Computed values

Au [Fm-3m], Mn on Au's site at the coherent twin boundary on (111) by r²SCAN => magnetic moment of Mn (on the site nearest the fault plane) 4.35 μB, magnetic moment of Mn (far from the fault) 4.33 μB